CrErO4 [No. 98] by r²SCAN+U → Curie temperature without 4f moments 47 K, mean field temperature without 4f moments 67 K, Curie Weiss temperature without 4f moments 67 K, magnon bandwidth 66 meV, spin wave stiffness 100 meV Å², exchange stiffness 0.52 pJ/m